* amorphous In-Ga-Zn oxide (In:Ga:Zn = 1:4:1), O atom (bonded to 1 In, 1 Ga and 1 Zn at 1.88 to 2.04 Å), defect-free, quenched sample 8: LAK on r2SCAN geometries (remark: such values missed their lab check; a learned potential made the glass) C_Q(¹⁷O) 5.00 MHz
* Ge(100)-(2×1), with one I on each dimer atom, etch step (*Ge)2(*GeI)GeI + H2O(g) → (*Ge)2(*GeI)Ge(OH) + HI(g) (H2O replacing I), 1.28 nm² cell: r2SCAN+rVV10 new Ge-O bond length in the product 1.78 angstrom
* W/Rh(111) (single W adatom, 0.25 ML O): GGA-PBEsol (remark: a lower site may have been missed; the adatom is metastable, as it's lower once it enters or rearranges the surface; the added element's arrangement is assumed) minimum adatom–Rh distance in the ground-state adsorption geometry 2.27 angstrom, height above the topmost atom of the clean surface at the most stable adsorption site 0.42 angstrom, Bader charge at the most stable site 0.84 e, abs(ms) of the adatom from Hirshfeld partitioning, lowest-energy adsorption site 0.00 Bohr magnetons
* m-HfO2, Ca_Hf-V_O pair, charge -1, spin 1/2, on the O site with 3 Hf at a mean 2.08 Å, about C1 symmetry, nucleus: O with 3 Hf at 2.04 to 2.18 Å, 3.73 Å from the atom with the most spin: r2SCAN on HSE06 geometries nuclear quadrupole coupling constant of ¹⁷O 1.02 MHz, net unpaired spin inside the atomic Voronoi polyhedron 0.034 electrons
* m-ZrO2, Mn_Zr center, net spin 4 μB at charge +1 and 3 μB at charge 0: DD-r2SCAN (remark: the spin is unsure; the host also self-traps holes; such values missed their lab check) E_abs for hole photoemission to the valence band from q = +1 (vertical) 2.30 eV
* protonolysis reaction RhF6 + CH3CH(CH3)OH → Rh(CH3CH(CH3)O)F5 + HF in the gas phase: ωB97M-V//ωB97X-D3(BJ) (remark: this method missed its lab check on activation energies; spin-contaminated; part of the path wasn't followed, so the barrier may be higher) ΔH‡(298 K) relative to separated reactants on the doublet surface -1.0 kJ mol⁻¹
* vapor-phase ligand metathesis of Zr(CH3)2F2 with Al(CH3)3 giving Zr(CH3)3F and Al(CH3)2F: collision-limit rate theory on ωB97M-V//ωB97X-D3(BJ) (remark: not checked against measurements; no saddle was found, and the real rate may be far lower) decadic logarithm of an upper limit on the probability that a collision results in reaction at 100 °C in the high-pressure limit -4.3, decadic logarithm of an upper limit on the probability that a collision results in reaction at 200 °C in the high-pressure limit -3.3, decadic logarithm of an upper limit on the probability that a collision results in reaction at 300 °C in the high-pressure limit -2.6, decadic logarithm of an upper limit on the probability that a collision results in reaction at 400 °C in the high-pressure limit -2.2
* Mo(110) without adsorbates, one impact of a neutral 50 eV Ar atom, incident at 55° from the normal, on a line that passes 1.26 Å from Mo at the top and 1.00 Å from Mo at the top, slab at 0 K, at the moment of the greatest force on the projectile: PBEsol on r2SCAN geometries (remark: not checked against measurements; one trajectory, not a mean) potential energy change ΔE_pot from the resting slab and far-off projectile 17.80 eV
* orthorhombic (Pca2_1) Hf0.5Zr0.5O2(001) ferroelectric capacitor with Mo(110) electrodes at zero bias, 8 cation planes thick, ordered alloy, bcc Mo strained to fit the film, single domain, polarization counted from cubic fluorite, with Sn in place of all the outermost cations at its top interface, polarized away from the top interface, planes counted from the interface that the polarization points away from: r2SCAN+rVV10 (remark: not checked against measurements; an interface reacted) cation ⟨q_Bader⟩ in cation layer 1 1.79 e, cation ⟨q_Bader⟩ in cation layer 2 2.67 e, cation ⟨q_Bader⟩ in cation layer 3 2.67 e, cation ⟨q_Bader⟩ in cation layer 4 2.67 e, cation ⟨q_Bader⟩ in cation layer 5 2.67 e, cation ⟨q_Bader⟩ in cation layer 6 2.67 e
* a 5-atom Pd cluster on bare ZrN(100), lowest form found, unreacted with the surface: RPBE (remark: the same calculation in r2SCAN+rVV10 missed its lab check; the program warned about an electronic state; this method wrongly makes the bulk metal magnetic) ΔE per atom relative to bulk metal 0.27 eV
* the intermediate in the aqueous cleavage of the Sn-O bond of Sn(OH)3-OIn(OH)2(H2O) (a cluster model of an oxide of In, Ga, Zn or Sn, such as IGZO or ITO) by H2O2 (keeping its O-O bond), 3 further explicit waters, etchant at 1 mol/L, a path on which the metal first binds the new group; at this point: with the bond whole and a new group other than water on the metal: ωB97M-V/SMD//B3LYP-D4 Sn(central)–O(leaving) Wiberg index 0.39, net atomic charge of the tin centre from intrinsic atomic orbitals 1.92 e, IAO partial charge of the leaving oxygen atom -0.88 e
* the gas-phase abstraction IrH(CO)4 + Cl → Ir(CO)4 + HCl: transition-state theory with Eckart tunneling on ωB97M-V//ωB97X-D3(BJ) (remark: not checked against measurements; in ωB97M-V at 300 °C it's limited by collisions, so only an upper bound; overstated, as the saddle lies below the reactants; strong spin-orbit coupling is left out) decadic logarithm of the fraction of reactive collisions in the infinite-pressure limit at 100 °C 0.0, decadic logarithm of the fraction of reactive collisions in the infinite-pressure limit at 200 °C 0.0, decadic logarithm of the fraction of reactive collisions in the infinite-pressure limit at 300 °C 0.0, decadic logarithm of the fraction of reactive collisions in the infinite-pressure limit at 400 °C 0.0
* ZnO:Bi (P63mc, [Bi] = 1.2×10²¹ cm⁻³, 2.78% of Zn sites), periodic array of neutral dopants, at the undoped r2SCAN lattice, no spin-orbit coupling: HSE06 on r2SCAN geometries (remark: not checked against measurements) zone-folding-corrected Fermi velocity ratio vF(doped)/vF(undoped band) 0.92, retained spectral weight (unfolded band, Fermi surface) 83 %, Bi-derived fraction of the band at the Fermi level EF 4.5 %, wavefunction weight of the undoped band on the replaced atom at kF 1.3 %
* glassy Y2Si2O7, one He atom, at one cell's bottleneck, in a ring of 3 Y and 3 O atoms, centred 1.88 Å from the nearest atom of the undisturbed glass, closest contact He to O 2.09 Å: PBE0-D3(BJ) on r2SCAN+rVV10 geometries (remark: not checked against measurements; a learned potential made the glass; bonds of the glass change) Ea for permeation (highest transition state on the easiest route through the glass vs. the free gas) 1.11 eV, percolation barrier for diffusion through the glass, measured from the deepest site 1.07 eV
* amorphous InGaZnO4 quenched at 3 K/ps, random O atom, defect-free: LAK with a full core hole on r2SCAN geometries (remark: such values missed their lab check; a learned potential made the glass) photon energy at which the O K-edge cross-section first reaches 0.25 Mb, averaged over the 3 sites bonded to 1 Ga and 3 Zn (1 eV broadening, calibrated to the measured ZnO peak) 532.27 eV, photon energy at which the O K-edge cross-section first reaches 0.25 Mb, averaged over the 5 sites bonded to 2 In and 1 Ga (1 eV broadening, calibrated to the measured ZnO peak) 531.74 eV, ⟨E_onset⟩ of the O K edge (mean of 5 sites coordinated to 2 In + 1 Ga + 1 Zn, σ_abs = 0.25 Mb, broadening 1 eV, aligned to exp. ZnO peak) 532.13 eV, photon energy at which the O K-edge cross-section first reaches 0.25 Mb, averaged over the 3 sites bonded to 2 In and 2 Zn (1 eV broadening, calibrated to the measured ZnO peak) 531.61 eV, photon energy at which the O K-edge cross-section first reaches 0.25 Mb, averaged over the 3 sites bonded to 3 In and 1 Zn (1 eV broadening, calibrated to the measured ZnO peak) 531.52 eV
* the reaction SiH3SiH2SiH2* → SiH3SiH2* + SiH2* on Ni/Si-terminated NiSi(010) (axes b < a < c): rev-vdW-DF2 (remark: the barrier may be far too high, as the path may not begin at the reactant's lowest pose) r‡(Si–Si), breaking bond 2.58 angstrom, ν_imag of the transition state (magnitude, slab frozen) 183 cm⁻¹, net adsorbate charge at the transition state from Bader analysis -0.06 e, ZPE(TS) − ZPE(reactant state) -0.08 eV
* alpha-Al2O3, O_i-O_i pair, charge +2, C1 symmetry, local vibrational mode: the 2nd highest of 2, mainly a stretch of O-O: r²SCAN (remark: its lab check passed, but had no case like this) ω_harm 1098 cm⁻¹, vibrational frequency in the harmonic approximation with both oxygen atoms of the defect as oxygen-18 rather than oxygen-16 1067 cm⁻¹, localized-mode frequency in the harmonic approximation with an O at 1.38 Å from the defect's O labeled as ¹⁸O rather than ¹⁶O 1069 cm⁻¹
* (10-10) face of GaN with no adsorbed species, recoil ejection of N from the surface, kick along the outward normal to the N atom, which has 4 N-Ga bonds to the surface and lies 0.91 Å below the highest atom, 0.99 nm² cell at 0 K: RPBE on r2SCAN geometries (remark: not checked against measurements) energy to remove a neutral N atom to infinity without relaxation 7.48 eV
* β-Si3N4, Pb_Si center, neutral: r²SCAN Pb-N bond length (3 nearest N atoms) 2.04 angstrom, k_stretch(Pb–N) for the 3 nearest N atoms 16.4 eV/Å², d(Pb–N) for the 4th nearest N atom 2.06 angstrom, bond-stretching force constant k between Pb and its 4th closest N atom 14.8 eV/Å²
* B4 Al0.67Sc0.33N with 4.17% As occupancy of the anion site, stress-free, one quasi-random Al32Sc16N46As2 cell, uniform polarization reversal through the layered hexagonal structure: r2SCAN+rVV10 saddle-point volume per cation site 22.68 Å^3, axial ratio c/a at the transition state 1.264, computed bandgap energy (at the transition state) 1.82 eV
* O-deficient site (V_O) with added S close to the a-HfO2/a-SiO2 interface, 1.2 Å into the amorphous HfO2 from interface 1: HSE (remark: one site in one model; the defect moves or rebonds away from this site; this method missed its lab check) 33S isotropic hyperfine interaction at the main spin-bearing atom, charge state +5 47.6 MHz
* clean GaP(110), reaction InCH3(g) → InCH3* (adsorption of a growth species), 1.25 nm² cell: r2SCAN+rVV10 change in the cell's outward dipole (with the molecule adsorbed, from the slab before adsorption) 0.24 e Å
* a-In–Ga–Zn–O with cation ratio In:Ga:Zn = 2:1:1, In atom (with a share of the trapped electrons; neighbours O at 2.11, 2.18, 2.24, 2.33 and 2.38 Å; nearest metal Ga at 2.65 Å; 1.95 Å from the defect) at an O vacancy with one H 2.9 Å away (charge -1; as H on metal; the missing O was bonded to 2 In, 1 Ga and 1 Zn; the metals nearest to the vacant site are Ga at 1.6 Å, In at 1.9 Å, Zn at 2.3 Å, In at 2.3 Å and Zn at 3.0 Å): r2SCAN ΔSCF (remark: not checked against measurements; a learned potential made the glass; it may ionize in a larger cell; metals trap two of the electrons, and in HSE06 such forms are almost never as stable as charge +1; without the cell's charged background, about 0.2 eV higher per unit of positive charge) indium 3d core-level binding energy minus its mean value in the film without defects -0.68 eV
* gaseous GeFI2, name: fluorodiiodogermyl radical: G0W0@ωB97X-D3(BJ)//ωB97X-D3(BJ) (remark: not checked against measurements) binding energy of occupied level 13, counted from the highest, with levels of like energy grouped 18.0 eV, binding energy of occupied level 14, counted from the highest, with levels of like energy grouped 21.5 eV, binding energy of occupied level 15, counted from the highest, with levels of like energy grouped 22.2 eV, binding energy of occupied level 16, counted from the highest, with levels of like energy grouped 36.0 eV